r²SCAN+rVV10 predicts that CrPSSe3 (No. 12) has a hole density of states mass of 1.6 m_e, an effective density of valence states at 300 K of 4.9e+19 per cm³ and a distance to the next valence band of its spin of 0.04 eV. r2SCAN meta-GGA predicts that AuCu2Pt2 (No. 65) has a mean Bader charge (Pt) of -0.23 e, a mean Bader charge (Cu) of 0.38 e and a mean Bader charge (Au) of -0.30 e. r2SCAN meta-GGA gives GaNi12Ti3 (No. 187) a field gradient Vzz (Ga) of 0.28 ×10²¹ V/m², a field gradient's asymmetry (Ga) of 0.00, a quadrupole coupling size (Ga) of 1.17 MHz and a highest NQR line (Ga) of 0.585 MHz. r2SCAN meta-GGA predicts that AgAsO2 (No. 5) has a nearest neighbours (As–O) of 1.70 Å and a nearest neighbours (Ag–O) of 2.32 Å. r2SCAN meta-GGA predicts that Y2CuSi2 (C2/m) has a states at the Fermi level per eV per atom of its element (Y 4d) of 0.67, a states at the Fermi level per eV per atom of its element (Cu 3d) of 0.082 and a states at the Fermi level per eV per atom of its element (Si 3p) of 0.19. r²SCAN+rVV10 gives Au2Bi3 (No. 11) an interband ε2 (0.5 eV) of 125, an interband ε2 (0.75 eV) of 81, an interband ε2 (1 eV) of 58, an interband ε2 (1.25 eV) of 38, an interband ε2 (1.5 eV) of 29 and an interband ε2 (2 eV) of 19. r2SCAN meta-GGA predicts that Au6CaGe2 (No. 123) has a nearest neighbours (Ge–Ge) of 2.45 Å, a nearest neighbours (Au–Ge) of 2.55 Å, a nearest neighbours (Au–Au) of 2.91 Å and a nearest neighbours (Ca–Au) of 3.31 Å. r²SCAN with spin–orbit coupling gives Fe2VAl (Fm-3m) a valence split off energy of 0.054 eV, a valence spin splitting of 0.00 meV, a valence spin splitting coefficient α of 0.00 eV Å, a conduction spin splitting of 0.00 meV and a conduction spin splitting coefficient α of 0.00 eV Å.